Simulation summary

I41/amd TiO2 (anatase) as a freestanding (100) slab 9 cation layers thick, adsorbate-free
functional: one-shot HSE06 on r²SCAN+rVV10 orbitals and geometries
remark: not checked against measurements; these methods wrongly put other TiO2 phases below rutile
ΔE vs. bulk rutile (P42/mnm): 86.9 meV per cation
bulk energy difference ΔE (parent crystal minus P42/mnm rutile): -90.5 meV per cation